Simulation summary

Within r2SCAN meta-GGA, AlTi4N3 MAX phase is found to have an intermediate-to-maximum principal plasma frequency ratio of 0.96, a fraction of incident solar radiation absorbed by a flat surface of 39 %, a daylight transmittance at a film thickness of 10 nm of 22 %, a negative of the ratio of the real to the imaginary part of the permittivity at 633 nm of 0.354, a spectral reflectance at 633 nm of 66 % and a variation of reflectance R with polarisation at 633 nm of 10 points. orthorhombic MgPd6Ga (No. 65) was studied in r2SCAN meta-GGA, where its intermediate-to-maximum principal plasma frequency ratio equals 0.87, its fraction of incident solar radiation absorbed by a flat surface equals 35 %, its daylight transmittance at a film thickness of 10 nm equals 24 %, its negative of the ratio of the real to the imaginary part of the permittivity at 633 nm equals 0.36, its spectral reflectance at 633 nm equals 63 % and its variation of reflectance R with polarisation at 633 nm equals 2 points. tetragonal La3Nb2N6 (No. 139) was studied in r2SCAN meta-GGA, where its intermediate-to-maximum principal plasma frequency ratio equals 1, its fraction of incident solar radiation absorbed by a flat surface equals 68 %, its daylight transmittance at a film thickness of 10 nm equals 60 %, its negative of the ratio of the real to the imaginary part of the permittivity at 633 nm equals 0.00, its spectral reflectance at 633 nm equals 25 % and its variation of reflectance R with polarisation at 633 nm equals 2 points. Within r2SCAN meta-GGA, tetragonal Y2InGe2 (No. 127) is found to have an intermediate-to-maximum principal plasma frequency ratio of 0.87, a fraction of incident solar radiation absorbed by a flat surface of 45 %, a daylight transmittance at a film thickness of 10 nm of 22 %, a negative of the ratio of the real to the imaginary part of the permittivity at 633 nm of 0.02, a spectral reflectance at 633 nm of 58 % and a variation of reflectance R with polarisation at 633 nm of 6 points. orthorhombic Y4BSe3 (No. 65) was studied in r2SCAN meta-GGA, where its intermediate-to-maximum principal plasma frequency ratio equals 0.96, its fraction of incident solar radiation absorbed by a flat surface equals 64 %, its daylight transmittance at a film thickness of 10 nm equals 60 %, its negative of the ratio of the real to the imaginary part of the permittivity at 633 nm equals 0.00, its spectral reflectance at 633 nm equals 33 % and its variation of reflectance R with polarisation at 633 nm equals 6 points. Within r2SCAN meta-GGA, Ca7Tl3O2 (Cmmm) is found to have an intermediate-to-maximum principal plasma frequency ratio of 0.85, a fraction of incident solar radiation absorbed by a flat surface of 56 %, a negative of the ratio of the real to the imaginary part of the permittivity at 1550 nm of 0.00, a spectral reflectance at 1550 nm of 46 % and a variation of reflectance R with polarisation at 1550 nm of 25 points. Within r2SCAN meta-GGA, tetragonal LiMgZr (No. 129) is found to have an intermediate-to-maximum principal plasma frequency ratio of 1, a fraction of incident solar radiation absorbed by a flat surface of 35 %, a daylight transmittance at a film thickness of 200 nm of 0.00 %, a negative of the ratio of the real to the imaginary part of the permittivity at 555 nm of 0.68, a spectral reflectance at 555 nm of 65 % and a variation of reflectance R with polarisation at 555 nm of 9 points. Within r2SCAN meta-GGA, triclinic Sr5Ti5O13 (No. 2) is found to have an intermediate-to-maximum principal plasma frequency ratio of 0.65, a fraction of incident solar radiation absorbed by a flat surface of 79 %, a daylight transmittance at a film thickness of 10 nm of 84 %, a negative of the ratio of the real to the imaginary part of the permittivity at 633 nm of 0.00, a spectral reflectance at 633 nm of 10 % and a variation of reflectance R with polarisation at 633 nm of 3 points. Within r2SCAN meta-GGA, monoclinic Pd3Te4 (No. 12) is found to have an intermediate-to-maximum principal plasma frequency ratio of 0.74, a fraction of incident solar radiation absorbed by a flat surface of 29 %, a daylight transmittance at a film thickness of 10 nm of 30 %, a negative of the ratio of the real to the imaginary part of the permittivity at 633 nm of 0.95, a spectral reflectance at 633 nm of 72 % and a variation of reflectance R with polarisation at 633 nm of 13 points. Within r2SCAN+rVV10, trigonal Ge5As2Te8 (No. 164) (remark: only rough, in a semimetal) is found to have an intermediate-to-maximum principal plasma frequency ratio of 1. Within r2SCAN meta-GGA, La3In7 (Cmmm) is found to have an intermediate-to-maximum principal plasma frequency ratio of 0.74, a fraction of incident solar radiation absorbed by a flat surface of 31 %, a daylight transmittance at a film thickness of 10 nm of 21 %, a negative of the ratio of the real to the imaginary part of the permittivity at 633 nm of 0.62, a spectral reflectance at 633 nm of 70 % and a variation of reflectance R with polarisation at 633 nm of 2 points. hexagonal Zr5Al4 (No. 193) was studied in r2SCAN meta-GGA, where its intermediate-to-maximum principal plasma frequency ratio equals 0.59, its fraction of incident solar radiation absorbed by a flat surface equals 44 %, its negative of the ratio of the real to the imaginary part of the permittivity at 1550 nm equals 0.29, its spectral reflectance at 1550 nm equals 70 % and its variation of reflectance R with polarisation at 1550 nm equals 13 points. Ba2Bi3 (Immm) was studied in r2SCAN meta-GGA, where its intermediate-to-maximum principal plasma frequency ratio equals 0.50, its fraction of incident solar radiation absorbed by a flat surface equals 52 %, its daylight transmittance at a film thickness of 200 nm equals 0.00 %, its negative of the ratio of the real to the imaginary part of the permittivity at 555 nm equals 0.00, its spectral reflectance at 555 nm equals 51 % and its variation of reflectance R with polarisation at 555 nm equals 29 points. Within r2SCAN meta-GGA, ScCo3C (Pm-3m) is found to have an intermediate-to-maximum principal plasma frequency ratio of 1, a fraction of incident solar radiation absorbed by a flat surface of 53 %, a daylight transmittance at a film thickness of 10 nm of 23 %, a negative of the ratio of the real to the imaginary part of the permittivity at 633 nm of 0.00, a spectral reflectance at 633 nm of 51 % and a variation of reflectance R with polarisation at 633 nm of 0 points. ScAg2In4 (I4/mmm) was studied in r2SCAN meta-GGA, where its intermediate-to-maximum principal plasma frequency ratio equals 1, its fraction of incident solar radiation absorbed by a flat surface equals 31 %, its daylight transmittance at a film thickness of 10 nm equals 15 %, its negative of the ratio of the real to the imaginary part of the permittivity at 633 nm equals 0.20, its spectral reflectance at 633 nm equals 64 % and its variation of reflectance R with polarisation at 633 nm equals 6 points. Within r2SCAN+rVV10, monoclinic Ti8C3N4 (No. 12) is found to have an intermediate-to-maximum principal plasma frequency ratio of 0.93, a fraction of incident solar radiation absorbed by a flat surface of 45 %, a daylight transmittance at a film thickness of 10 nm of 33 %, a negative of the ratio of the real to the imaginary part of the permittivity at 1064 nm of 0.25, a spectral reflectance at 1064 nm of 64 % and a variation of reflectance R with polarisation at 1064 nm of 5 points. orthorhombic NbIrGe (No. 62) was studied in r2SCAN meta-GGA, where its intermediate-to-maximum principal plasma frequency ratio equals 0.95, its fraction of incident solar radiation absorbed by a flat surface equals 44 %, its daylight transmittance at a film thickness of 10 nm equals 17 %, its negative of the ratio of the real to the imaginary part of the permittivity at 633 nm equals 0.00, its spectral reflectance at 633 nm equals 55 % and its variation of reflectance R with polarisation at 633 nm equals 8 points. Within r2SCAN meta-GGA, Pu2ZnGa3 (P6/mmm) is found to have an intermediate-to-maximum principal plasma frequency ratio of 0.46, a fraction of incident solar radiation absorbed by a flat surface of 47 %, a daylight transmittance at a film thickness of 10 nm of 24 %, a negative of the ratio of the real to the imaginary part of the permittivity at 633 nm of 0.00, a spectral reflectance at 633 nm of 50 % and a variation of reflectance R with polarisation at 633 nm of 2 points. Within r2SCAN meta-GGA, hexagonal Mg2RhGe (No. 194) is found to have an intermediate-to-maximum principal plasma frequency ratio of 1, a fraction of incident solar radiation absorbed by a flat surface of 44 %, a daylight transmittance at a film thickness of 10 nm of 36 %, a negative of the ratio of the real to the imaginary part of the permittivity at 633 nm of 0.07, a spectral reflectance at 633 nm of 56 % and a variation of reflectance R with polarisation at 633 nm of 22 points. Within r2SCAN meta-GGA, MnCo5Al4 (P4/mmm) is found to have an intermediate-to-maximum principal plasma frequency ratio of 1, a fraction of incident solar radiation absorbed by a flat surface of 48 %, a daylight transmittance at a film thickness of 10 nm of 30 %, a negative of the ratio of the real to the imaginary part of the permittivity at 633 nm of 0.00, a spectral reflectance at 633 nm of 46 % and a variation of reflectance R with polarisation at 633 nm of 8 points. hexagonal ScNi5 (No. 191) was studied in r2SCAN meta-GGA, where its intermediate-to-maximum principal plasma frequency ratio equals 0.86, its fraction of incident solar radiation absorbed by a flat surface equals 34 %, its daylight transmittance at a film thickness of 10 nm equals 21 %, its negative of the ratio of the real to the imaginary part of the permittivity at 633 nm equals 0.26, its spectral reflectance at 633 nm equals 62 % and its variation of reflectance R with polarisation at 633 nm equals 6 points. Within r2SCAN+rVV10, Zr6MnBi2 (P-62m) is found to have an intermediate-to-maximum principal plasma frequency ratio of 0.36, a fraction of incident solar radiation absorbed by a flat surface of 46 %, a daylight transmittance at a film thickness of 10 nm of 24 %, a negative of the ratio of the real to the imaginary part of the permittivity at 633 nm of 0.00, a spectral reflectance at 633 nm of 53 % and a variation of reflectance R with polarisation at 633 nm of 3 points. Within r2SCAN meta-GGA, cubic Ca3Cu6Zn2 (No. 229) is found to have an intermediate-to-maximum principal plasma frequency ratio of 1, a fraction of incident solar radiation absorbed by a flat surface of 29 %, a daylight transmittance at a film thickness of 200 nm of 0.00 %, a negative of the ratio of the real to the imaginary part of the permittivity at 555 nm of 0.92, a spectral reflectance at 555 nm of 63 % and a variation of reflectance R with polarisation at 555 nm of 0 points. Within r2SCAN+D4, hexagonal Sb2Te (remark: only rough, in a semimetal) is found to have an intermediate-to-maximum principal plasma frequency ratio of 1. Within r2SCAN+rVV10, cubic In4Bi3As (No. 215) (remark: only rough, in a semimetal) is found to have an intermediate-to-maximum principal plasma frequency ratio of 1. Within r2SCAN meta-GGA, tetragonal Hf5Si4 (No. 92) is found to have an intermediate-to-maximum principal plasma frequency ratio of 1, a fraction of incident solar radiation absorbed by a flat surface of 48 %, a daylight transmittance at a film thickness of 10 nm of 25 %, a negative of the ratio of the real to the imaginary part of the permittivity at 633 nm of 0.00, a spectral reflectance at 633 nm of 48 % and a variation of reflectance R with polarisation at 633 nm of 2 points. Within r2SCAN+rVV10, Ti2Ni2Sn (P42/mnm) is found to have an intermediate-to-maximum principal plasma frequency ratio of 0.86, a fraction of incident solar radiation absorbed by a flat surface of 40 %, a daylight transmittance at a film thickness of 200 nm of 0.00 %, a negative of the ratio of the real to the imaginary part of the permittivity at 555 nm of 0.08, a spectral reflectance at 555 nm of 58 % and a variation of reflectance R with polarisation at 555 nm of 7 points. trigonal Y3Hf2N4 (No. 164) was studied in r2SCAN meta-GGA, where its intermediate-to-maximum principal plasma frequency ratio equals 1, its fraction of incident solar radiation absorbed by a flat surface equals 38 %, its daylight transmittance at a film thickness of 10 nm equals 56 %, its negative of the ratio of the real to the imaginary part of the permittivity at 633 nm equals 1.10, its spectral reflectance at 633 nm equals 68 % and its variation of reflectance R with polarisation at 633 nm equals 3 points. orthorhombic HfTi3N (No. 31) was studied in r2SCAN+rVV10, where its intermediate-to-maximum principal plasma frequency ratio equals 0.83, its fraction of incident solar radiation absorbed by a flat surface equals 45 %, its daylight transmittance at a film thickness of 10 nm equals 23 %, its negative of the ratio of the real to the imaginary part of the permittivity at 1550 nm equals 0.00, its spectral reflectance at 1550 nm equals 61 % and its variation of reflectance R with polarisation at 1550 nm equals 7 points. tetragonal Fe4Al3Si (No. 123) was studied in r2SCAN meta-GGA, where its intermediate-to-maximum principal plasma frequency ratio equals 1, its fraction of incident solar radiation absorbed by a flat surface equals 47 %, its daylight transmittance at a film thickness of 10 nm equals 29 %, its negative of the ratio of the real to the imaginary part of the permittivity at 633 nm equals 0.00, its spectral reflectance at 633 nm equals 48 % and its variation of reflectance R with polarisation at 633 nm equals 5 points. Within r2SCAN meta-GGA, orthorhombic Co3Ni5 (No. 65) is found to have an intermediate-to-maximum principal plasma frequency ratio of 0.98, a fraction of incident solar radiation absorbed by a flat surface of 28 %, a daylight transmittance at a film thickness of 10 nm of 17 %, a negative of the ratio of the real to the imaginary part of the permittivity at 633 nm of 0.43, a spectral reflectance at 633 nm of 66 % and a variation of reflectance R with polarisation at 633 nm of 3 points. Within r2SCAN+rVV10, hexagonal Tc2N (No. 194) is found to have an intermediate-to-maximum principal plasma frequency ratio of 1, a fraction of incident solar radiation absorbed by a flat surface of 41 %, a daylight transmittance at a film thickness of 10 nm of 14 %, a negative of the ratio of the real to the imaginary part of the permittivity at 633 nm of 0.00, a spectral reflectance at 633 nm of 55 % and a variation of reflectance R with polarisation at 633 nm of 6 points.